DFT results

According to DFT (r2SCAN), η-carbide-type Mo<sub>3</sub>Co<sub>3</sub>N has a total magnetic moment per atom of 0.86 μ_B/atom.
According to r2SCAN+U+rVV10, Cu<sub>13</sub>O<sub>12</sub>(O<sub>2</sub>) (space group No. 2) has a theoretical E<sub>g</sub>^dir of 1.33 eV.
At the DFT (r2SCAN) level, the (001) surface plane of niobium oxide Nb<sub>10</sub>O<sub>23</sub> (space group No. 12) shows a work function Φ of 2.82 eV.
At the r2SCAN+rVV10 level, the silver bismuth oxide AgBiO<sub>2</sub> (space group No. 166) shows a K<sub>0</sub> of 102 GPa.
At the DFT (r2SCAN) level, the thallium titanium oxide Tl<sub>2</sub>TiO<sub>3</sub> (space group No. 11) shows a heat of formation of -2.08 eV per atom.
At the DFT (r2SCAN) level, the Ni-Rh-Zn-Ga compound Ni<sub>6</sub>RhZn<sub>3</sub>Ga<sub>2</sub> (space group No. 1) shows a cell volume per atom of 11.8 Å3/atom.
At the DFT (r2SCAN) level, Cs4Li4Cu2Ga2Se5S3 (space group P2) shows a K<sub>0</sub> of 26 GPa.
At the DFT (r2SCAN) level, double perovskite tricalcium tungstate shows a K<sub>0</sub> of 132 GPa.
At the hybrid DFT (HSE06) level, Li<sub>4</sub>Ca<sub>2</sub>Cu<sub>6</sub>As<sub>4</sub>S<sub>13</sub> (space group No. 121) shows a cell volume per atom of 21.6 Å3/atom.
At the DFT (r2SCAN) level, the lithium niobium oxide Li<sub>3</sub>Nb<sub>4</sub>O<sub>8</sub> (space group No. 164) shows a cell volume per atom of 10.2 Å3/atom.
According to r2SCAN+rVV10, BiSc<sub>2</sub>SbO<sub>8</sub> (space group No. 3) has a K<sub>0</sub> of 169 GPa.
According to hybrid DFT (HSE06), samarium(III) metaphosphate (SmP3O9) (space group #20) (remark: 4f levels left out) has a theoretical VBM–CBM gap of 7.58 eV.
According to DFT (r2SCAN), Ba<sub>2</sub>Si<sub>2</sub>Te (space group No. 227) has a density of 3.66 g/cm³, a formation energy ΔE<sub>cp</sub> relative to the most competing phases of 247 meV/atom and a cohesive energy of the solid of 4.01 eV per atom.
According to PBE0, MgSi<sub>2</sub>O<sub>5</sub> (space group No. 60) has a cell volume per atom of 11.1 Å3/atom.
According to DFT (r2SCAN), CsRbCa<sub>2</sub>HfNb<sub>2</sub>O<sub>10</sub> (space group No. 26) has an equilibrium crystal shape (ECS) flatness of 7.57, an area fraction of the dominant facet family in the Wulff shape of 83 % and a surface energy weighted by Wulff facet area fractions of 0.22 J/m^2.
At the DFT (r2SCAN) level, CaLuYO4 (space group Pnma) shows a K<sub>0</sub> of 140 GPa.